Computed values

## gas-phase proton-transfer reaction SiH2ClF + HF → SiH2F2 + HCl
r2SCAN-D4//ωB97X-D3(BJ) results
reaction enthalpy ΔH_r (298 K): -50.9 kJ/mol

## α-cristobalite SiO2(101) surface with 4.9 single silanol groups/nm², reaction O-Zr(NEtMe)3* + H2S → O-Zr(NEtMe)2(SH)* + HNEtMe (co-reactant's ligand exchange; following O-H* + Zr(NEtMe)4 → O-Zr(NEtMe)3* + HNEtMe; the grafted Zr is bonded to one O and one OH of the surface), lateral cell size 1.63 nm²
r2SCAN+rVV10 results
slab HOMO energy vs. vacuum before reaction: -4.76 eV
pre-reaction slab LUMO (vs. vacuum): -1.18 eV
highest occupied level of the slab relative to the vacuum level after the reaction and removal of any gaseous product: -5.44 eV
lowest unoccupied energy level of the product slab with respect to vacuum, without any gaseous by-product: -1.90 eV

## MgZnO2 (Pmc2₁) with 6.25% Al substitution for Mg (1.3×10²¹ cm⁻³), periodically doped ordered alloy, neutral impurities, r2SCAN cell parameters from before doping, excluding SOC
TASK on r2SCAN geometries results
remark: not checked against measurements
Fermi energy above the conduction band edge for jellium doping of the pure host to the same electron density: 1.032 eV

## amorphous In-Ga-Zn oxide (In:Ga:Zn = 3:2:1), O atom (bonded to 1 In, 1 Ga and 1 Zn; 2.57 Å from the defect) at an O vacancy holding one H (charge -1; as H on metal; the missing O was bonded to 1 In and 2 Ga; nearest metals Ga at 1.8 Å, In at 2.4 Å, Ga at 2.8 Å, In at 3.4 Å and Ga at 3.5 Å)
HSE06 on r2SCAN geometries results
remark: such values missed their lab check; a learned potential made the glass; it may ionize in a larger cell; metals trap two of the electrons, and in HSE06 such forms are almost never as stable as charge +1
¹⁷O C_Q: 6.61 MHz